Q: What does DFT (r2SCAN) give for an O atom (bonded to 1 In and 2 Ga; 3.32 Å from the defect) at interstitial H (charge -1; as H on metal; nearest metals Ga at 1.6 Å, In at 2.5 Å, In at 2.8 Å, In at 3.0 Å and Ga at 3.2 Å) in In-Ga-O in the amorphous phase (In:Ga at. ratio 2:1) (remark: such values missed their lab check; a learned potential made the glass; usually not the lowest form at this charge)?
A: The ¹⁷O NMR quadrupolar coupling parameter C_Q is 5.21 MHz and the electric field gradient asymmetry parameter is 0.41.

Q: What does PBEsol on r2SCAN+rVV10 geometries give for a shorted capacitor of polar (Pca21) ZrO2 (001) between Rh(111) electrodes (8 cation planes thick, fcc Rh strained to fit the film, abrupt single-domain model, polarization counted from cubic fluorite) (remark: not checked against measurements)?
A: The E⊥ in the film (normal to the film plane, negative if opposing P) is 3.7 MV/cm.

Task: estimate the DFT (r2SCAN) result for the vacancy-magnesium pair (VO–MgAl) in sapphire (Al2O3) (net spin moment: 1 μB for charge 0, 0 μB for charge -1) (remark: such energies were too low in their lab check).
Answer: Eem for electron capture at q = 0 (vertical, if radiative) 1.68 eV, vertical optical ionization energy, electron to the conduction band, initial charge state -1 4.82 eV, Eem for hole capture at q = -1 (vertical, if radiative) 2.33 eV and E_opt (vertical), hole photoionization to the valence band from charge 0 5.47 eV

Task: estimate the RPBE result for Cu at the Mo(110)/N-terminated wurtzite AlN(000-1) coincidence interface (A = 0.84 nm² per solute, coincidence lattice of 6:5 surface meshes, azimuthal rotation 19.5°, AlN strained by 1.4% and -0.6%) (remark: the same calculation in r2SCAN missed its lab check; an idealized interface, with no sites tried inside the AlN; includes a transfer of charge that parted faces wouldn't have).
Answer: solute-induced change in the work of separation per solute atom in the Rice-Wang model, solute on the AlN side after fracture (negative = embrittling) -0.51 eV

Q: What does harmonic transition-state theory on optB88-vdW//rev-vdW-DF2 give for the reaction SiClN(C(CH3)(NCH3))(CH3)* → Me-amd* + SiCl* on Sc/Si-terminated ScSi(010) (axes c < a < b) (Me-amd: N,N'-dimethylacetamidinate) (remark: the same calculation in rev-vdW-DF2 missed its lab check on barriers; the barrier may be far too high, as the path may not begin at the reactant's lowest pose)?
A: The log10 of the rate constant of the forward reaction in s⁻¹ at 200 °C is 6.4, the log10 of the rate constant of the forward reaction in s⁻¹ at 300 °C is 7.6 and the log10 of the rate constant of the forward reaction in s⁻¹ at 400 °C is 8.5.

Q: What does HSE06 ΔSCF on r2SCAN+rVV10 geometries give for a Si atom (in Cl5Si2; bonded to 2 Cl and Si, and to Ge of the surface) of reacted Si2Cl6 (split into Cl5Si2 (on Ge) and Cl (on Si)) on Si0.5Ge0.5(100)-p(2×2) (clean, asymmetric-dimer model) (surface coverage 0.82 nm⁻²) (remark: not checked against measurements; one random arrangement of the alloy; other products may be lower)?
A: The Si 2p3/2 XPS chemical shift referenced to the Si atom bonded to Si and 3 Cl in the free Si2Cl6 molecule is -2.54 eV.

Task: estimate the r2SCAN+rVV10 result for an adatom of Ni on free-standing monolayer SnSe (puckered) (remark: the same atoms are lower as another defect; an unsure charge correction; such values missed their lab check).
Answer: charge-state transition level (2+/+) referenced to the VBM 0.01 eV, charge-state transition level (2+/+) under the CBM 1.38 eV and defect level ε(+2/+1) with respect to the vacuum level -4.65 eV

Q: What does DD-PBE0 on HSE06 geometries give for strontium incorporated on the hafnium sublattice (SrHf) in monoclinic HfO2 (P21/c) (charge -1, spin 1/2, about C1 symmetry, nucleus: Hf with 7 O at 2.02 to 2.43 Å, 2.02 Å from the atom with the most spin) (remark: this charge is never the stable one)?
A: The spin-up minus spin-down electron count in the atom's Voronoi cell is -0.015 electrons.

Task: estimate the RPBE result for diffusion of the pair of substitutional Cl and a vacancy on N sites along the (10-12) twin boundary in WC-type TaN (remark: not checked against measurements; not relaxed in its magnetic state).
Answer: E_seg relative to the same defect in bulk TaN (negative = bound) -4.28 eV

Q: What does LAK on r2SCAN geometries give for an O atom (bonded to 2 In and 2 Zn; 2.99 Å from the defect) at an O vacancy (charge 0; the missing O was bonded to 1 In and 2 Zn; nearest metals Zn at 1.8 Å, In at 1.8 Å, Zn at 1.8 Å, In at 3.4 Å and In at 3.4 Å) in a-In–Ga–Zn–O with cation ratio In:Ga:Zn = 1:3:2 (remark: such values missed their lab check; a learned potential made the glass)?
A: The ¹⁷O NMR quadrupolar coupling parameter C_Q is -0.73 MHz.

Task: estimate the LAK on r2SCAN geometries result for an O atom (bonded to 4 Zn; 2.82 Å from the defect) at an O vacancy (charge +2; the missing O was bonded to 4 Zn; nearest metals Zn at 1.6 Å, Zn at 1.9 Å, Zn at 2.2 Å, Zn at 2.5 Å and Zn at 3.1 Å) in Ga-Zn-O in the amorphous phase (Ga:Zn at. ratio 1:5) (remark: such values missed their lab check; a learned potential made the glass; includes a lasting rearrangement of the glass).
Answer: ¹⁷O NMR quadrupolar coupling parameter C_Q 3.33 MHz

Q: What does rev-vdW-DF2 give for the surface step NH2* + O* → NH* + OH* on the Mo/Si-terminated (110) surface of tetragonal MoSi2?
A: The dTS(N-H), breaking bond is 2.13 Å, the H-O bond length in the transition state (forming bond) is 0.98 Å, the ν_imag of the transition state (magnitude, slab frozen) is 173 cm-1, the q_ads(TS), net Bader charge is -2.05 e and the ZPE(TS) − ZPE(reactant state) is -0.06 eV.

Task: estimate the DFT (r2SCAN) result for an In atom (bonded to 5 O; 3.67 Å from the defect) at an O vacancy holding one H (charge +1; as H on metal; the missing O was bonded to 2 In and 1 Ga; nearest metals Ga at 1.7 Å, In at 2.2 Å, In at 2.3 Å, In at 3.6 Å and In at 3.7 Å) in amorphous In-Ga oxide (In:Ga = 1:1) (remark: not checked against measurements; a learned potential made the glass; without the cell's charged background, about 0.2 eV higher per unit of positive charge; with the core hole its sign may differ).
Answer: In 1s binding energy shift in the initial-state approximation, relative to the In mean in the pristine film 0.22 eV and initial-state contribution to the In 1s binding energy shift, referenced to the same atom with no defect present 0.25 eV

Q: What does ωB97X-D3(BJ) give for the transition state of the gas-phase ligand exchange Mo(CH2CHCH2)Cp(CO)2 + BCl3 → MoCpCl(CO)2 + BCl2CH2CHCH2 (step 1 of 2 on the singlet surface)?
A: The molybdenum–carbon distance for the bond that the reaction cleaves is 2.24 Å, the MBO(Mo–C) for the bond broken during the reaction is 1.31, the boron–chlorine distance for the bond that the reaction cleaves is 1.91 Å, the MBO(B–Cl) for the bond broken during the reaction is 0.92, the Mo-Cl internuclear distance for the bond formed in going from reactants to products is 3.21 Å and the Mayer bond order (MBO) of the Mo–Cl bond created during the reaction is 0.25.

Q: What does r2SCAN+rVV10 give for a reconstructed hydroxylated tetragonal SrTiO3(001), SrO-terminated, with OH bridging two Sr and lattice OH, after adsorbing 3.3 HF per nm² (1.21 nm² slab cell) (remark: from a provisional projection)?
A: The bond-averaged F-Sr ICOHP for added F atoms with Sr coordination number 2 is -0.75 eV and the mean ICOBI per F–Sr bond, added F with 2 Sr neighbors is 0.08.

Task: estimate the HSE06 ΔSCF result for a Ge atom (bonded to 1 Si at 2.41 Å and 2 Ge at 2.46 to 2.53 Å; 2.0 Å from the defect's centre; 2.0 Å into the Si0.5Ge0.5 from the interface) at a Si vacancy (charge -1; spin moment 1 μB; 0.7 Å into the Si0.5Ge0.5 from the interface) in a stack of pseudomorphic Si0.5Ge0.5/Si(001) (remark: atoms' shifts narrowly missed their lab check; one small model of the interface; the mean of any spin-split line).
Answer: Ge 2p XPS peak shift towards higher binding energy from the mean peak position inside defect-free Si0.5Ge0.5 -0.77 eV